{"compound": "BF3 on the 2×1 reconstructed Si(100) surface terminated by one F per dimer atom", "system": "molecularly adsorbed at 0.85 per nm²", "method": "rev-vdW-DF2//r²SCAN+rVV10", "remark": "not checked against measurements", "adsorption energy, defined as E(adsorbate/surface) − E(surface) − E(free adsorbate) [eV]": -0.25}
{"compound": "gas-phase dissociation SnMeCl⁺ → SnMe + Cl⁺", "method": "ωB97M-V//ωB97X-D3(BJ)", "remark": "not checked against measurements", "0 K dissociation energy [eV]": 8.43}
{"compound": "amorphous Ga-Zn oxide (Ga:Zn = 1:5)", "system": "Zn atom (bonded to 4 O; 2.69 Å from the defect) at interstitial H (charge -1; as a hydroxyl; nearest metals Zn at 2.5 Å, Zn at 2.6 Å, Zn at 2.7 Å, Zn at 3.0 Å and Zn at 3.0 Å)", "method": "DFT (r2SCAN)", "remark": "such values missed their lab check; a learned potential made the glass; it may ionize in a larger cell; metals trap two of the electrons, and in HSE06 such forms are almost never as stable as charge +1", "⁶⁷Zn NMR quadrupolar coupling parameter C_Q [MHz]": 13.8, "EFG asymmetry parameter η": 0.51}
{"compound": "the reaction CCCHCHCHCHCHO* + O* → CCCHCHCHCHCO* + OH* on Cu(111)", "method": "harmonic transition-state theory on RPBE//rev-vdW-DF2", "log₁₀(k_1/s⁻¹), forward step, per site with θ = 1 for each adsorbed reactant, T = 200 °C": 1.9, "log₁₀(k_1/s⁻¹), forward step, per site with θ = 1 for each adsorbed reactant, T = 300 °C": 3.9, "log₁₀(k_1/s⁻¹), forward step, per site with θ = 1 for each adsorbed reactant, T = 400 °C": 5.4, "log10 of the backward rate constant in site⁻¹ s⁻¹ at 300 °C and unit coverages": -2.5}
{"compound": "gas-phase dissociation SnMe(NMe2)3⁻ → SnMe(NMe2)2⁻ + NMe2", "method": "ωB97M-V//ωB97X-D3(BJ)", "remark": "not checked against measurements", "0 K dissociation energy [eV]": 0.59}
{"compound": "capture of a free electron by vapor-phase Ru(CO)(N2) with dissociation to Ru(N2)⁻ + CO", "method": "B2GP-PLYP-D3(BJ)//ωB97X-D3(BJ)", "remark": "not checked against measurements", "minimum energy thermochemically required for the reaction at 0 K [eV]": 1.42}
{"compound": "*PF3 → *PF2 + *F over Mo(110)", "method": "harmonic transition-state theory on optB88-vdW//rev-vdW-DF2", "remark": "the same calculation in rev-vdW-DF2 missed its lab check on barriers", "decadic logarithm of the forward rate coefficient in s⁻¹ at 200 °C": 10.1, "decadic logarithm of the forward rate coefficient in s⁻¹ at 300 °C": 10.6, "decadic logarithm of the forward rate coefficient in s⁻¹ at 400 °C": 11.0, "log10 of the backward rate constant in site⁻¹ s⁻¹ at 300 °C and unit coverages": 1.1, "log10 of the reaction probability per gas-surface collision at 300 °C": 0.0}
{"compound": "perovskite CaTiO3", "system": "(001) film at -1% biaxial strain, space group Pm, pseudocubic axes a ≤ b", "method": "DFT (PBEsol)", "remark": "the same calculation in r2SCAN+rVV10 missed its lab check; functionals disagree on whether it's polar; the cell is polar, so this may be a frozen ferroelectric's response; r2SCAN+rVV10 missed a lab check of how strain shifts anatase's soft mode", "soft-mode frequency ω_s in the a direction [cm^-1]": 132, "polar soft-mode frequency ω_SM along b [cm^-1]": 113, "ω_soft (E ∥ c) [cm^-1]": 115, "ratio of the soft-mode dielectric strength to the ionic permittivity along a": 0.72, "soft-mode fraction of the ionic dielectric constant along b": 0.35, "soft-mode fraction of the ionic dielectric tensor component ε_ion,cc": 0.72}
{"compound": "aqueous conversion of [Ni(C6H4O2)2(H2O)2]²⁻ (octahedral, triplet, ligand bound by 4 phenolic O) to [Ni(C6H4O2)2]²⁻ (tetrahedral, triplet, ligand bound by 4 phenolic O)", "system": "balanced by liquid water; ligand, in any protonation state: catecholate", "method": "PBE0-D3(BJ)/SMD//B3LYP-D4 with no outer waters", "remark": "not checked against measurements", "Gibbs energy change under standard-state conditions at 25 °C [kJ mol⁻¹]": -8.2}
{"compound": "gas-phase dissociative ionization e⁻ + SiMe(NCO) → SiMe + NCO⁺ + 2 e⁻", "method": "ωB97M-V//ωB97X-D3(BJ)", "remark": "not checked against measurements", "minimum energy thermochemically required for the reaction at 0 K [eV]": 16.53}
{"compound": "a single Mg adatom on bare TiN(111), ending in Ti", "method": "r²SCAN+rVV10", "remark": "this method missed its lab check on barriers; the program warned about an electronic state; the slab's magnetism may be an artefact", "minimum activation energy for surface diffusion by hopping [eV]": 0.035}
{"compound": "short-circuited Mo(110)/Hf0.5Zr0.5O2(001)/Mo(110) capacitor with a polar Pca2_1 film", "system": "8 cation planes thick, ordered alloy, bcc Mo strained to fit the film, abrupt single-domain model, polarization counted from cubic fluorite, with 1/2 O removed and 1/2 N added for each outermost cation at its top interface, polarized toward the top interface", "method": "LDA on r²SCAN+rVV10 geometries", "remark": "not checked against measurements; includes any change in the interface's reconstruction", "energy change from the stoichiometric interface (relative to O2 and N2 at 0 K, uncorrected) [eV per O replaced]": 1.91}
{"compound": "single Cu adatom on 1 ML pseudomorphic Cu/Ir(111)", "method": "transition-state theory on RPBE with r²SCAN+rVV10's prefactor", "remark": "not checked against measurements; the added element's arrangement is assumed; only a scale, as the barrier is under 3 kT", "site-to-site jump frequency per path along the easiest direction at 100 °C [s⁻¹]": 1.4e+11, "site-to-site jump frequency per path along the easiest direction at 250 °C [s⁻¹]": 3.1e+11, "site-to-site jump frequency per path along the easiest direction at 400 °C [s⁻¹]": 4.8e+11}
{"compound": "gaseous CuCl(thf)", "system": "name: chloro(tetrahydrofuran)copper", "method": "B2GP-PLYP-D3(BJ)//ωB97X-D3(BJ)", "remark": "not checked against measurements; the double hybrid and the other functionals disagree; an electronic state is unsure", "VIE [eV]": 9.43}
{"compound": "Fe replacing Ga near the interface of an amorphous Al2O3 layer on amorphous InGaZnO4", "system": "z = 2.3 Å into amorphous InGaZnO4, with z = 0 at interface 1", "method": "hybrid DFT (HSE06)", "remark": "one site in one model; this method missed its lab check", "E_t − E_v (+1/0), a-InGaZnO4 [eV]": 1.23}
{"compound": "first intermediate in the aqueous cleavage of the Si-Si bond of Si(SiH3)(OH)2-SiH3 (a cluster model of silicon) by F⁻ with NH4⁺", "system": "3 further explicit waters, etchant at 1 mol/L, its parts already together, associative path; at this point: adduct", "method": "B3LYP-D4/C-PCM", "internuclear distance of the scissile Si–Si bond to the leaving group [Å]": 2.359, "d(Si–F) of the new bond [Å]": 1.817, "∠(new ligand–central atom–leaving group) [degrees]": 87}
{"compound": "the gas-phase ion-pair formation e⁻ + MoHF4 → MoF4⁺ + H⁻ + e⁻", "method": "PBE0-D3(BJ)//ωB97X-D3(BJ)", "remark": "not checked against measurements", "minimum energy thermochemically required for the reaction at 0 K [eV]": 10.56}
{"compound": "hydroxylated wurtzite ZnO(0001), with 5.6 bridging OH per nm²", "system": "O atom (in ClMoO2; bonded to Mo, and to Zn of the surface) of the adsorbed product of the step O-H* + MoO2Cl2 → O-MoO2Cl* + HCl, coverage 0.92 per nm²", "method": "r²SCAN+rVV10", "remark": "the slab has an unscreened polarization field; the product may have lower forms", "length of the O–Mo bond [Å]": 1.78, "O–Zn bond length to the surface [Å]": 1.97, "perpendicular height above the outermost heavy atom of the adsorbate-free substrate [Å]": 0.5}
{"compound": "copper interstitial in amorphous AlN", "system": "total charge -1, E_F halfway between the band edges, sample mean over cells with the metal at each cell's lowest-energy site", "method": "PBEsol on r²SCAN geometries", "remark": "not checked against measurements; a learned potential made the glass", "solution energy relative to bulk Cu [eV]": 2.04, "incorporation energy relative to an isolated Cu atom [eV]": -2.03}
{"compound": "breakdown of Ru(CH3)(CO) already adsorbed on ruthenium (0001) into Ru(CH3)* and CO*", "method": "optB88-vdW//rev-vdW-DF2", "remark": "the same calculation in rev-vdW-DF2 missed its lab check", "activation barrier relative to the adsorbed reactant [eV]": 0.31}
{"compound": "hexagonal Ti", "space_group": "No. 194", "system": "substitutional molybdenum", "method": "PBEsol on r²SCAN geometries", "remark": "not checked against measurements", "solution energy of Mo relative to bulk Mo [eV]": 0.54}
{"compound": "amorphous TiO2", "system": "reaction Ti-O + H2O → Ti-OH + H-O of one molecule with one Ti-O bond, lowest found in a search over such bonds", "method": "r²SCAN+rVV10", "remark": "barely checked against measurements; a learned potential made the glass; probably about 0.2 eV too low, to judge by coupled cluster on molecules; the search is unsure in glasses with a metal; the attacked bond doesn't fully break", "energy of the transition state with respect to the separated reactants (free molecule and glass) [eV]": -0.45}
{"compound": "interstitial B at the Σ5 (310)[001] symmetric tilt grain boundary in θ-CuAl2", "system": "solute at its minimum-energy site, area per solute 0.91 nm²", "method": "DFT (r2SCAN)", "nearest Al neighbour distance from the B solute [Å]": 2.11, "nearest Cu neighbour distance from the B solute [Å]": 2.21, "volume of the Voronoi polyhedron around the B solute [Å³]": 10.7}
{"compound": "monoclinic-phase HfO2(001) capacitor with TaN(001) electrodes", "system": "mean line of the regular Ta atoms inside the electrode in a stack", "method": "PBEsol ΔSCF on r²SCAN geometries", "remark": "one small model of the interface; the stack has a lower, rebuilt form", "Ta 4f core-level shift relative to the free TaF5 molecule (solid BE from E_F, molecular BE from E_vac) [eV]": -11.50}
{"compound": "ZB InP", "system": "phosphorus on the indium site neighboring a silicon substitutional on indium, charge +1, Cs symmetry, atom: the defect's P, with 3 P as neighbours", "method": "DFT (r2SCAN)", "remark": "the defect has a further local mode, which wasn't calculated; further local modes may be missing", "on-site IFC along the stiffest principal axis (rest of the lattice fixed) [eV/Å²]": 9.55, "self-force constant along the middle principal axis with the rest of the lattice frozen [eV/Å²]": 9.17, "smallest eigenvalue of the on-site force-constant matrix with all other atoms held fixed [eV/Å²]": 6.72}
{"compound": "the gas-phase ion-pair formation e⁻ + SiF2(NH2)2 → SiF(NH2)2⁺ + F⁻ + e⁻", "method": "ωB97M-V//ωB97X-D3(BJ)", "remark": "not checked against measurements", "minimum energy thermochemically required for the reaction at 0 K [eV]": 9.98}
{"compound": "amorphous In-Ga-O with In:Ga = 1:5", "system": "Ga atom (bonded to 5 O; 2.85 Å from the defect) at an O vacancy holding two H (charge 0; as two H on metals; the missing O was bonded to 3 Ga; nearest metals Ga at 2.0 Å, Ga at 2.0 Å, Ga at 2.5 Å, Ga at 3.2 Å and Ga at 3.6 Å)", "method": "HSE06 on r²SCAN geometries", "remark": "such values missed their lab check; a learned potential made the glass; the sign means little, as η is near 1", "gallium-71 quadrupolar coupling C_Q [MHz]": 18.2}
{"compound": "a-InGaZnO4 (cooling rate 270 K/ps)", "system": "O atom (bonded to 1 In and 2 Ga at 1.93 to 2.08 Å), pristine, quenched model 3", "method": "DFT (r2SCAN)", "remark": "such values missed their lab check; a learned potential made the glass; the sign means little, as η is near 1", "C_Q(¹⁷O) [MHz]": -4.11, "EFG asymmetry parameter η": 0.95}
{"compound": "Se_ad on free-standing puckered single-layer SnSe", "method": "r²SCAN+rVV10", "remark": "such values missed their lab check", "(+2/0) thermodynamic transition level above the valence band edge [eV]": -0.29, "(+2/0) thermodynamic transition level below the conduction band edge [eV]": 1.68, "(+2/0) charge transition level relative to the vacuum level [eV]": -4.94, "(0/-2) thermodynamic transition level above the valence band edge [eV]": 0.95, "(0/-2) thermodynamic transition level below the conduction band edge [eV]": 0.44, "(0/-2) charge transition level relative to the vacuum level [eV]": -3.71}
{"compound": "RuH2(PF3)2* dissociation to RuH2(PF3)* and PF3* on Al-precovered, Al-terminated RuAl(100) (7.4 added atoms/nm²)", "system": "supercell area of 1.07 nm²", "method": "harmonic transition-state theory on optB88-vdW//rev-vdW-DF2", "remark": "the same calculation in rev-vdW-DF2 missed its lab check on clean surfaces' barriers", "decadic logarithm of the forward rate coefficient in s⁻¹ at 200 °C": 1.8, "decadic logarithm of the forward rate coefficient in s⁻¹ at 300 °C": 3.8, "decadic logarithm of the forward rate coefficient in s⁻¹ at 400 °C": 5.2, "log10 of the backward rate constant in site⁻¹ s⁻¹ at 300 °C and unit coverages": 4.3}
{"compound": "C(CHCH3)CHCHCHCH ring adsorbed on Ni/Si-terminated NiSi(111)", "method": "rev-vdW-DF2", "d(C_ads–Si_surf), shortest [Å]": 1.96, "d_max(C-C) within the adsorbate [Å]": 1.53}
{"compound": "beta-Si3N4 (0001) surface, 6.0 NH2/nm² + 6.0 NH/nm²", "system": "reaction N-BCl2* + NH3 → N-BCl(NH2)* + HCl (co-reactant's ligand exchange; following N-H* + BCl3 → N-BCl2* + HCl; the grafted B is bonded to one NH of the surface), 1.50 nm² supercell", "method": "HSE06-D3(BJ)//r²SCAN+rVV10", "remark": "not checked against measurements", "adsorption energy of the reactant before it reacts (negative values mean binding) [eV]": -0.91, "net reaction energy including product desorption, from separated reactants to separated products [eV]": -0.03, "E_rxn with the gaseous product still adsorbed, relative to the separated reactants [eV]": -1.24, "desorption energy of the volatile product [eV]": 1.22}